Calculated properties

the gas-phase dissociative electron attachment e⁻ + RuCl2(OH) → RuCl2 + OH⁻; r2SCAN-D4//ωB97X-D3(BJ) (remark: not checked against measurements; a ground state's spin is unsure); thermochemical threshold energy at 0 K 1.15 eV
InGaZnO$_{4}$ quenched into the amorphous state at 270 K ps⁻¹, In atom (bonded to 5 O; to 6 O without the defect; 2.54 Å from the defect) at an O vacancy holding one H (charge -1; as H on metal; the missing O was bonded to 2 In and 1 Ga; nearest metals Zn at 1.7 Å, In at 2.0 Å, In at 2.5 Å, Zn at 3.0 Å and Ga at 3.5 Å); r2SCAN meta-GGA (remark: such values missed their lab check, which had only other elements; a learned potential made the glass; it may ionize in a larger cell; metals trap two of the electrons, and in HSE06 such forms are almost never as stable as charge +1); quadrupole coupling C_Q of ¹¹⁵In 208 MHz; field-gradient asymmetry η 0.02
SiC (space group P63mc), B on Si's site at the C core of the basal 90° Shockley partial, 4H polytype, Burgers vector 1/3⟨1-100⟩, line along ⟨11-20⟩, glide plane (0001), core structure: glide set, with the double-period reconstruction, one defect per 12.3 Å of line; r2SCAN meta-GGA (remark: this method missed its lab check in Si); binding energy to the dislocation (positive if they attract, charge -1) 0.46 eV; binding energy to the dislocation (positive if they attract, charge 0) 1.28 eV
a free-standing (101) film of 6 cation layers cut from tetragonal (P42/nmc) ZrO2, indexed on a 3.6 × 3.6 × 5.2 Å cell, bare, doped with 2 Al for Zr and 1 O vacancy per 45 Å² cell, dopants in the second cation layer; r2SCAN on r2SCAN+rVV10 geometries (remark: the same calculation in r2SCAN+rVV10 missed its lab check; the doped film is only metastable with the dopants in the middle); segregation energy from the film's middle (negative if favorable) -0.534 eV per Al
free pair of neutral copper and indium atoms, lowest state found, head-on (180° c.m. scattering), c.m. energies; scalar-relativistic PBE0 (remark: not checked against measurements); distance of closest approach (at 1000 eV) 0.621 Å; distance of closest approach (at 3000 eV) 0.4493 Å
a-SiC:H with 42 at.% H (modeled as Si$_{40}$C$_{44}$H$_{60}$), reaction Si-C + H2 → Si-H + H-C of one molecule with one Si-C bond, single typical site, bond length 1.89 Å, first shell of target Si: 4 C, of leaving C: 2 H and 2 Si, angles to the bond at C: 105°, 107°, 115°; transition-state theory on r2SCAN+rVV10 (remark: not checked against measurements; the glass is a bond-switching model; may be several orders of magnitude too high; the highest of 2 saddles; no tunnelling or back reaction); log10 of the rate constant in s⁻¹ (once the molecule is beside the bond, 25 °C) -38.4; log10 of the rate per bond in s⁻¹ (in equilibrium with the gas at 1 bar, 25 °C) -43.6
the reaction WH2Cp2* → WH2(cyclo[CCHCHCHCH])(Cp)* + H* on W(110); RPBE//rev-vdW-DF2 (remark: it probably has a faster way to split); activation barrier from the adsorbed reactant 0.80 eV; energy of the transition state relative to the gas-phase reactant -2.02 eV
amorphous SiBCN (hydrogen content 8 at.%, cell composition Si$_{28}$B$_{24}$N$_{54}$C$_{8}$H$_{10}$), reaction B-C + H2O → B-OH + H-C of one molecule with one B-C bond, at one 1.64 Å bond picked for a low transition state and for a low product, with the attacked B bonded to 1 N and 2 C, and the leaving C to 2 B and 2 Si at angles of 91°, 117° and 121° to the bond; r2SCAN+rVV10 (remark: this method missed its lab check on reaction energies; the glass is a bond-switching model; this glass's gap and easiest reactions may be those of defects; the molecule splits at another bond first); reaction energy (from the free gas and the empty glass, negative if favourable) -2.55 eV
wurtzite CdS (space group P63mc), Sb on Cd's site; r2SCAN+rVV10 with HSE06 band edges (remark: such peaks were too low in GaN); emission peak if radiative (electron capture at charge +2) 1.44 eV
CH2CHO adsorbed on Mo(110); rev-vdW-DF2 (remark: this method missed its lab check); formation energy (against CH4(g), H2O(g) and H2(g)) 0.61 eV
adsorbed HCl on unpassivated Si(100) with a p(2×2) buckled-dimer reconstruction, undissociated, 0.85 molecules/nm²; CCSD(T)-corrected RPA+rSE//r2SCAN+rVV10 (remark: not checked against measurements; at best metastable, as a reacted form is lower in r2SCAN+rVV10); adsorption energy (negative if bound) -0.30 eV
CH3NC(CH3)(O)O adsorbed on Cu(111); optB88-vdW//rev-vdW-DF2 (remark: the same calculation in rev-vdW-DF2 missed its lab check; some starts fell apart, so it may be short-lived); formation energy (against CH4(g), NH3(g), H2O(g) and H2(g)) 4.29 eV
NH$_{3}$ on the (211) surface of iridium; r2SCAN+rVV10//rev-vdW-DF2 (remark: the same calculation in rev-vdW-DF2 missed its lab check); adsorption energy (negative if bound) -1.63 eV
sapphire (aluminum(III) oxide), C at an interstitial site ($\mathrm{C_{i}}$), charge +3, spin 1/2, about C1 symmetry, nucleus: O with 4 Al at 1.85 to 2.01 Å, 2.49 Å from the atom with the most spin; r2SCAN on HSE06 geometries (remark: a lower, rearranged state exists); quadrupole coupling eQVzz/h of ¹⁷O 2.29 MHz; net spin on the atom (in its Voronoi cell) 0.035 electrons
bare RuAl(110), Cl atom (in Cl2Si; bonded to Si, and to Ru of the surface) of reacted SiCl4 (split into Cl2Si (on Ru) and 2 × Cl (on Al and Ru)), coverage 1.00 per nm²; r2SCAN ΔSCF on r2SCAN+rVV10 geometries (remark: not checked against measurements; other products may be lower); core-level Cl 2p3/2 binding-energy shift (relative to Cl bonded to Si in gaseous SiCl4, after adding the adsorbate-free surface's work function) -2.70 eV; initial-state part of the Cl 2p3/2 shift (relative to Cl bonded to Si in gaseous SiCl4, after adding the adsorbate-free surface's work function) 0.22 eV; final-state (screening) part of the Cl 2p3/2 shift (relative to Cl bonded to Si in gaseous SiCl4, after adding the adsorbate-free surface's work function) -2.92 eV
aqueous-phase attack of H2O on the oxide of SiGe (modeled by the Ge(OH)$_{2}$F-OSiH$_{3}$ cluster) with rupture of the Ge–O bond, associative reaction in pure water with 3 more waters included explicitly; PBE0-D3(BJ)/SMD//B3LYP-D4 (remark: this method missed its lab check); Gibbs energy barrier at 25 °C (largest rise from the reactants or any minimum reached first) 25.3 kJ/mol; log10 of the Eyring rate per bond in s⁻¹ (25 °C, in pure water) 8.4
CoH(PF$_{3}$)$_{4}$* dissociation to CoH(PF$_{3}$)$_{3}$* + PF$_{3}$* on CoSi$_{2}$(111)-Si; r2SCAN+rVV10//rev-vdW-DF2 (remark: this method puts whole depositions too far uphill); reaction energy (each species adsorbed separately) -1.72 eV
gaseous Bi(SiH3)3, name: tris(silyl)bismuth; binary-encounter-Bethe (BEB) theory on Hartree-Fock orbitals with an ωB97M-V threshold (remark: not checked against measurements); total electron-impact ionization cross section at 70 eV 18.2 Å²; total electron-impact ionization cross section at 100 eV 16.6 Å²; total electron-impact ionization cross section at 200 eV 12.0 Å²; total electron-impact ionization cross section at 500 eV 6.53 Å²; total electron-impact ionization cross section at 1000 eV 3.84 Å²
titanium monosilicide (TiSi) (space group Pnma), freestanding [100]-oriented nanowire, 0.59 nm in diameter,, 12-atom Ti$_{6}$Si$_{6}$ repeat unit; PBEsol on rescaled r2SCAN geometries (remark: not checked against measurements; partly reconstructed from the ideal cut); excess energy over the bulk crystal (0 K) 1.472 eV/atom; excess energy per nominal surface area (0 K) 2.38 J/m²
WSi$_{2}$ (C11b) (101) plane, Si-terminated, no roughness or adsorbates, cleaved so that the top layer lies 0.98 Å above the next layer, (Si), 1×1 cell; r2SCAN meta-GGA (remark: not checked against measurements); fraction of electrons reflected into another band 0.03
wurtzite Al0.83Sc0.17N with La on 2.08% of the cation sites, stress-free, one quasi-random Al39Sc8LaN48 cell; r2SCAN+rVV10; mean Born effective charge of Al (perpendicular to c) 2.59 e; mean Born effective charge of Al (along c) 2.73 e; mean Born effective charge of La (perpendicular to c) 3.79 e; mean Born effective charge of La (along c) 3.86 e; mean Born effective charge of Sc (perpendicular to c) 3.00 e; mean Born effective charge of Sc (along c) 3.18 e
NaSn5 (space group P-421m), r2SCAN structure; PBEsol + Boltzmann transport with a constant mean free path (remark: the same calculation in r2SCAN missed its lab check; so anisotropic that a polycrystal's value can lie far from the mean); apparent carrier density from the size of the mean Hall coefficient at 295 K 0.550 ×10²² cm⁻³; Hall mobility at 295 K per nm of mean free path 3.95 cm²/(V s)
Li2AgIn (space group F-43m); RPBE (remark: not checked against measurements); product ρλ of resistivity and mean free path (constant mean free path) 10.3 ×10⁻¹⁶ Ω m²
gas-phase reaction AlH(CH3)F → AlF + CH4; PBE0-D3(BJ) (remark: the same calculation in ωB97M-V missed its lab check on main-group barriers); activation enthalpy at 298 K (one step) 324.4 kJ/mol; activation entropy at 298 K and 1 bar (one step) 8 J/(mol K)
an O vacancy holding one H in amorphous In-Ga-Zn oxide (In:Ga:Zn = 1:3:6), mean over sites; HSE06 hybrid DFT (remark: a learned potential made the glass; not checked against measurements); reaction energy per H of filling the vacancy from H2 gas (negative if favourable) (charge 0 when empty and +1 when filled, Fermi level at the conduction band minimum) -0.29 eV; reaction energy per H of filling the vacancy from H2 gas (negative if favourable) (charge +2 when empty and +1 when filled, Fermi level at the conduction band minimum) -0.67 eV
Hf$_{0.5}$Zr$_{0.5}$O$_{2}$ in the tetragonal P42/nmc structure with Nd replacing 12.5% of the cations, charge-balanced by vacancies on 3.12% of the O sites, unstressed, disorder represented by a single Hf$_{14}$Zr$_{14}$Nd$_{4}$O$_{62}$ quasirandom cell; HSE06 hybrid DFT (remark: not checked against measurements); mean optical permittivity 4.52
Ru at an Pd site in a-Pd$_{80}$Si$_{20}$, site-averaged; PBEsol on r2SCAN geometries (remark: the same calculation in r2SCAN missed its lab check; a learned potential made the glass; the electronic state varies in some hops; other atoms move most in some hops; some hops don't start from their lowest state; some hops differ from the host atom's; only 2 sites gave a value; sites were chosen for an easy hop of the host's atom); activation energy of the vacancy hop relative to Pd's own (barrier difference less binding) 0.12 eV
zinc-blende SiGe, Cd substituting for Si ($\mathrm{Cd_{Si}}$), alloy with ordered site occupancies, energetically preferred defect structure taken separately for each charge; HSE06 hybrid DFT (remark: the spin is unsure; not checked against measurements); transition level above the valence band top at a hydrostatic volume change of -1.5% (0/-1) 0.293 eV; transition level above the valence band top at a hydrostatic volume change of +1.5% (0/-1) 0.296 eV; transition level above the valence band top at -2% biaxial strain in the (001) plane in the most favourable orientation (0/-1) 0.259 eV; transition level above the valence band top at +2% biaxial strain in the (001) plane in the most favourable orientation (0/-1) 0.124 eV; transition level above the valence band top at -1% strain under uniaxial stress along [110] in the most favourable orientation (0/-1) 0.209 eV; transition level above the valence band top at +1% strain under uniaxial stress along [110] in the most favourable orientation (0/-1) 0.279 eV
non-crystalline In-Ga oxide of metal composition In:Ga = 1:1, In atom (bonded to 7 O; to 6 O without the defect; 3.56 Å from the defect) at an O vacancy holding one H (charge -1; as H on metal; the missing O was bonded to 3 In and 1 Ga; nearest metals Ga at 1.7 Å, In at 1.8 Å, In at 2.5 Å, Ga at 3.6 Å and Ga at 3.7 Å); r2SCAN meta-GGA (remark: not checked against measurements; a learned potential made the glass; metals trap two of the electrons, and in HSE06 such forms are almost never as stable as charge +1; without the cell's charged background, about 0.2 eV higher per unit of positive charge; with the core hole its sign may differ); initial-state In 1s binding-energy shift (relative to its element's mean in the defect-free film) 0.46 eV; initial-state In 1s binding-energy shift (relative to the same atom without the defect) 0.02 eV
gaseous TaH4; PBE0-D3(BJ); Ta-H distance (centre to ligand) 1.760 Å; intrinsic atomic orbital charge on the central Ta 1.10 e; Bader charge on the central Ta 1.96 e
α-cristobalite SiO2(101) with 4.9 single silanols per nm², ordered monolayer of the silanetriol C12H12O3Si (O-H* + R-Si(OH)3 → O-Si(OH)2R* + H2O, R = biphenyl-4-yl), 4.9 molecules per nm², 2 per cell; optB88-vdW on rev-vdW-DF2 geometries (remark: this kind of calculation missed its lab check; such changes were mostly too negative; the silanes aren't cross-linked; includes a rearrangement of the surface); change in work function on coating (the step in the vacuum level, with no band bending) -0.70 eV
gas-phase electron-impact dissociative ionization e + ZrCl$_{4}$(C$_{2}$H$_{4}$) → ZrCl$_{4}$⁺ + C$_{2}$H$_{4}$ + 2e; r2SCAN-D4//ωB97X-D3(BJ) (remark: not checked against measurements); thermochemical threshold energy at 0 K 11.27 eV